Computed values

Q: What does r²SCAN+D4 give for Cs2LaBiTe4 (P2/m)?
A: The mh* (harmonic average over directions) is 0.623 m_e.

Task: estimate the LDA result for Ga7Al (Fm-3m).
Answer: DOS near EF (about ±0.2 eV) 0.390 states/eV per atom

Task: estimate the mBEEF result for Sc6Cu4AlIn (I4/mmm) (remark: doubtful: it includes the strain energy of another functional's geometry).
Answer: E_f -0.39 eV atom⁻¹

Task: estimate the PBEsol result for zinc telluride (I4/m) (remark: doubtful).
Answer: direction-averaged optical dielectric constant 7.439 and directionally averaged long-wavelength refractive index 2.727
Experiment gives ZnTe (F-43m) an electronic permittivity of 7.3 (optical dielectric constant) and a refractive index of 2.76 (at 1240 nm, 298 K).

Q: What does r2SCAN give for V2Te (I4/mmm)?
A: The E_f is 0.09 eV atom⁻¹.

Q: What does r²SCAN+D3(BJ)-ATM give for Hf2GeTiO8 (Cmm2)?
A: The volume per atom is 11.1 Å3/atom.

Q: What does EAM (force field) give for ZrTiAgCu (P4mm)?
A: The volume per atom is 17.4 Å3/atom.

Q: What does r²SCAN+rVV10 give for KNa4CuO2Se (P4/mmm) (+3% [001] uniaxial strain, lateral dimensions fixed)?
A: The strain energy Es is 5.065 meV/atom and the axial stress under uniaxial loading (tensile positive) is 2.497 GPa.

Q: What does HSE06 give for MgHfIrTl (F-43m)?
A: The calculated smallest valence-to-conduction band gap at the same k-point is 1.528 eV, the mh* (harmonic average over directions) is 0.460 m_e, the G_Hill is 36.58 GPa, the VRH-averaged elastic modulus E is 101.3 GPa, the elastic modulus C11 is 157.4 GPa and the elastic modulus C12 is 140.6 GPa.

Q: What does PBEsol give for CaYCu4 (F-43m)?
A: The bulk modulus B0 is 87 GPa.

Task: estimate the PBEsol+SOC result for Mo2IrNi (Cmmm).
Answer: DOS near EF (about ±0.2 eV) 0.832 states/eV per atom

Q: What does HSE06 give for BaCaO2 (P4/mmm)?
A: The volume per atom is 18.0 Å3/atom.

Q: What does PBEsol give for Y2TiIn2 (Immm)?
A: The lowest ω_opt(Γ) (< 0 if imaginary) is 60.13 cm^-1.

Q: What does HISS give for PbSnTe2 (R3m) (+2.4% uniaxial strain along [1-100], other dimensions held)?
A: The calculated smallest valence-to-conduction band gap at the same k-point is 1.525 eV, the strain energy Es is 3.314 meV/atom and the axial stress under uniaxial loading (tensile positive) is 1.242 GPa.

Task: estimate the GW (G₀W₀@HSE06) result for SrO2 (Cmcm) (+0.75% uniaxial strain along [001]).
Answer: calculated smallest valence-to-conduction band gap at the same k-point 6.238 eV

Task: estimate the PBEsol result for Ti2NbAl3 (Cmmm).
Answer: longitudinal wave speed cL in a polycrystal 6.972 km s⁻¹, aggregate shear-wave velocity VS 3.913 km s⁻¹ and Debye characteristic temperature from elastic data 515.3 K

Q: What does r2SCAN give for Al5Ni (P4/mmm)?
A: The volume per atom is 14.5 Å3/atom.

Task: estimate the HISS result for gamma-TiAl (P4/mmm) (-3% uniaxial strain along [001], other dimensions held).
Answer: DOS near EF (about ±0.2 eV) 0.504 states/eV per atom, Fermi velocity averaged over the Fermi surface 5.973 10⁵ m/s, strain energy Es 9.493 meV/atom and axial stress under uniaxial loading (tensile positive) -5.921 GPa

Task: estimate the AM05 result for W3TiN4 (Pm) (remark: doubtful: it includes the strain energy of another functional's geometry).
Answer: E_f -0.67 eV atom⁻¹

Q: What does PBEsol give for Na2Li2ZrO4 (C2/m)?
A: The G_Hill is 43.92 GPa, the VRH-averaged elastic modulus E is 109.3 GPa, the νH is 0.244, the longitudinal wave speed cL in a polycrystal is 6.268 km s⁻¹, the aggregate shear-wave velocity VS is 3.647 km s⁻¹ and the Debye characteristic temperature from elastic data is 525.9 K.

Q: What does r2SCAN give for FrKF2 (R-3m)?
A: The mass density is 5.248 g/cm^3, the average distance from each atom to its closest neighbor is 2.810 Å, the lattice parameter a is 4.057 Å, the cell parameter along the c axis is 19.98 Å and the mean F-site bond distance (CN = 6) is 2.881 Å.

Q: What does r2SCAN give for RbKTe5 (Cm)?
A: The mh* (harmonic average over directions) is 0.354 m_e, the G_Hill is 7.67 GPa, the VRH-averaged elastic modulus E is 19.83 GPa, the νH is 0.292 and the longitudinal wave speed cL in a polycrystal is 2.379 km s⁻¹.

Q: What does optB88-vdW give for IrAgCuGa (F-43m) (lattice fixed to that of IrPdCuGa)?
A: The DOS near EF (about ±0.2 eV) is 0.357 states/eV per atom and the Fermi velocity averaged over the Fermi surface is 7.647 10⁵ m/s.

Q: What does HSE06 give for ScGaAlN3 (I4mm) (+4.5% biaxial strain in the (110) plane)?
A: The calculated smallest valence-to-conduction band gap at the same k-point is 2.062 eV, the strain energy Es is 42.37 meV/atom and the average in-plane stress (tensile positive) is 13.52 GPa.